DFT-r2SCAN gives a (0001)-oriented surface of W-Ru compound WRu₃ in #187 a specific surface energy of 2.43 J m⁻².
DFT-r2SCAN predicts that a (100)-oriented surface of samarium molybdenum manganese germanide Sm₂MoMn₃Ge₄ in #6 has a specific surface energy of 0.95 J m⁻².
r2SCAN+rVV10 gives Zn3Bi in P-3 an average volume per atom of 19.7 Å³/atom.
r2SCAN+rVV10 gives the magnesium beryllium selenide MgBe₄Se₅ in #4 an average volume per atom of 18.6 Å³/atom.
DFT-r2SCAN predicts that the (001) surface of BaMn2As2 in I4/mmm has a specific surface energy of 0.63 J m⁻².
r2SCAN+DMFT at 600 K with a fixed double counting, paramagnetic predicts that the iron beryllium aluminum silicide Fe₈Be₈AlSi₇ in #107 (double counting: fixed, bands: r2scan, kelvin: 600) has a PM-state E_gap (DMFT) of 0.0 eV, a m*/m_band (DMFT) of 1.07, a Sommerfeld constant per formula unit calculated within DMFT of 18.8 mJ/(mol K²), a largest long-lived local moment along one axis in paramagnetic DMFT of 0.06 μB and a maximum instantaneous local moment along a single axis (DMFT) of 1.50 μB.
DFT-r2SCAN predicts that the tantalum cobalt boride TaCo₃B₂ in #194 has a G of 174 GPa and a tensile modulus of 438 GPa.
DFT-r2SCAN predicts that the copper oxide CuO in #84 has a net magnetization of 0.00 μB per atom.